Simulation summary

## α-cristobalite SiO2(101) with a single-silanol density of 4.9 nm⁻², band of the bend of OH bonded to Hf and Si (one mode per cell) at the reacting site after the step O-H* + Hf(OEt)4 → O-Hf(OEt)3* + EtOH, lateral cell size 1.6 nm²
r2SCAN+rVV10 results
remark: not checked against measurements; the product may have lower forms
infrared intensity (per cell, field normal to the surface): 45 km/mol

## bare Al(111), band of the Al-F stretch of F bonded to Al and Mo (the lower in wavenumber of 2 such; 3 modes per cell) at the reacting site after the step MoF6 → MoF5* + F*, 1.1 nm² cell
r2SCAN+rVV10 results
remark: not checked against measurements; the product may have lower forms
infrared intensity (per cell, field normal to the surface): 6.0 km/mol

## p(2×2) buckled-dimer reconstruction of clean Si(100), band of the torsion of CH3 bonded to N (mixed with the motion of the slab's own bonds; 3 modes per cell) at the reacting site after the step HfCp(NMe2)3 → Hf(C5H5)(NMe2)2* + NMe2*, lateral cell size 1.2 nm²
DFT (PBEsol) results
remark: not checked against measurements; the product may have lower forms; less sure, as it couples to atoms that were held
infrared intensity (per cell, field normal to the surface): 0.8 km/mol

## pristine amorphous InGaZnO4, band of the antisymmetric Zn-O stretch of O bonded to Al and two Zn (one mode per cell) at the reacting site after the step AlMe2* → AlMe* + Me* (earlier: AlMe3 monomer dissociates at its bond to Me), lateral cell size 1.2 nm²
rev-vdW-DF2 results
remark: not checked against measurements; one small patch, and a learned potential made the glass; the product may have lower forms
infrared intensity (per cell, field normal to the surface): 1.0 km/mol

## β-Si3N4(0001) surface terminated with 6.0 NH2 and 6.0 NH per nm², band of the antisymmetric Si-N stretch of NH bonded to two Si (one mode per cell) at the reacting site after the step N-H* + Si(nPr)(OMe)3 → N-Si(nPr)(OMe)2* + MeOH, lateral cell size 1.5 nm²
r2SCAN+rVV10 results
remark: not checked against measurements; the product may have lower forms
infrared intensity (per cell, field normal to the surface): 91 km/mol

## clean Mo(110), band of the bend of CH bonded to two C and two Mo (mixed with the skeletal bend at CH bonded to two C and two Mo; the 7th highest in wavenumber of 7 such; 3 modes per cell) at the reacting site after the step RuCp2 → Ru(C5H5)* + C5H5*, lateral cell size 1.1 nm²
r2SCAN+rVV10 results
remark: not checked against measurements; the product may have lower forms
infrared intensity (per cell, field normal to the surface): 1.1 km/mol

## hydroxylated monoclinic HfO2(-111) with terminal and bridging OH densities of 2.3 and 2.3 nm⁻² respectively, band of the symmetric Mo-O stretch of O bonded to Hf and Mo (one mode per cell) at the reacting site before the step O-H* + O-MoO2Cl* → (O)2MoO2* + HCl (earlier: MoO2Cl2 binds at O-H and loses Cl as HCl), lateral cell size 1.3 nm²
DFT (PBEsol) results
remark: not checked against measurements; other bonds also changed, which the equation doesn't show
infrared intensity (per cell, field normal to the surface): 50 km/mol

## clean Rh(111), band of the antisymmetric N-C stretch of CH3 bonded to N (mixed with the rock of CH3 bonded to N; the lower in wavenumber of 2 such; one mode per cell) at the reacting site after the step SiMe3(NMe2) → SiMe3* + NMe2*, lateral cell size 1.0 nm²
r2SCAN+rVV10 results
remark: not checked against measurements; the product may have lower forms
infrared intensity (per cell, field normal to the surface): 0.0 km/mol

## clean Ru(0001), band of the antisymmetric deformation of CH3 bonded to N (mixed with the umbrella of CH3 bonded to N; the lower in wavenumber of 2 such; 4 modes per cell) at the reacting site after the step Ta(NMe2)5 → Ta(NMe2)4* + NMe2*, lateral cell size 1.0 nm²
r2SCAN+rVV10 results
remark: not checked against measurements; the product may have lower forms
infrared intensity (per cell, field normal to the surface): 0.2 km/mol

## ZnS(110) (B3 structure) with a partially dissociated H2S layer (1:1 with surface Zn, one-third present as SH + H), band of the bend of SH bonded to Zn (one mode per cell) at the reacting site before the step S-H* + HfCl4 → S-HfCl3* + HCl, lateral cell size 1.2 nm²
DFT (PBEsol) results
remark: not checked against measurements
infrared intensity (per cell, field normal to the surface): 0.8 km/mol

## AlN(10-10) surface with each top-layer Al capped by one OH and each top-layer N by one H, band of the O-H stretch of hydrogen-bonded OH bonded to Al and Hf (one mode per cell) at the reacting site after the step O-H* + Hf(NMe2)4 → O-Hf(NMe2)3* + HNMe2, lateral cell size 0.9 nm²
rev-vdW-DF2 results
remark: not checked against measurements; the product may have lower forms
infrared intensity (per cell, field normal to the surface): 0.1 km/mol

## OH-terminated α-Al2O3(0001) with 15.3 bridging OH nm⁻², band of the Mo-O stretch of O bonded to two Al and Mo (mixed with the Al-O stretch of OH bonded to two Al; Al-O stretch of O bonded to two Al and Mo; one mode per cell) at the reacting site after the step O-H* + MoOCl4 → O-MoOCl3* + HCl, lateral cell size 1.4 nm²
rev-vdW-DF2 results
remark: not checked against measurements; the product may have lower forms; less sure, as it couples to atoms that were held
infrared intensity (per cell, field normal to the surface): 100 km/mol